{"formula": "AlMg2AgTe4", "sg": "I-42m", "case": "under 1.5 GPa pressure", "xc": "HSEsol", "computed lowest direct band-gap energy E_dir [eV]": 2.763}
{"formula": "SnInMg2Sr", "sg": "I4mm", "case": "under +5.4% shear between [110] and [001]", "xc": "r2SCAN", "density of electronic states g(E) within roughly 0.2 eV on either side of the Fermi level [states/eV per atom]": 0.240, "E(ε) − E(0) [meV atom⁻¹]": 8.741, "shearing stress [GPa]": 1.845}
{"formula": "Cd2MgSeTe2", "sg": "Imm2", "xc": "r2SCAN", "lowest zone-center optical phonon frequency (negative if imaginary) [cm^-1]": 35.29, "lattice thermal conductivity at 300 K, averaged over x, y and z [W/(m K)]": 4.452, "direction-averaged lattice contribution to the thermal conductivity at 300 K with every element isotopically pure [W/(m K)]": 4.549}
{"formula": "boron monoselenide (BSe)", "sg": "R-3m", "xc": "r2SCAN+D3(BJ)", "remark": "without LO-TO splitting", "ω_max(Γ) [cm^-1]": 1044}
{"formula": "MgSnSe2", "sg": "P6_3mc", "xc": "rVV10", "E_f [eV atom⁻¹]": -0.77}
{"formula": "ScPtGa", "sg": "P63/mmc", "xc": "HSE06", "E_f [eV atom⁻¹]": -1.22}
{"formula": "ordered Ta0.5Nb0.5Co3", "sg": "Fm-3m", "xc": "HSE06", "computed energy band gap [eV]": 0.00}
{"formula": "CdIrCa2C", "sg": "P4/mmm", "xc": "LDA", "density of electronic states g(E) within roughly 0.2 eV on either side of the Fermi level [states/eV per atom]": 0.444}
{"formula": "Zr3HfCN3", "sg": "Pm-3m", "xc": "HSE03", "bulk elastic modulus [GPa]": 268}
{"formula": "NiO2F2", "sg": "P-1", "case": "-2.4% uniaxial strain parallel to [010]", "xc": "r2SCAN+rVV10", "remark": "without LO-TO splitting", "ω_max(Γ) [cm^-1]": 1250}
{"formula": "PbCo2Mn", "sg": "Fm-3m", "xc": "HSE06", "remark": "doubtful", "bulk elastic modulus [GPa]": 64}
{"formula": "InGa3AlN5", "sg": "R3m", "case": "+0.8% biaxial strain in the (0001) plane", "xc": "r2SCAN", "volume per atom [Å3/atom]": 12.1}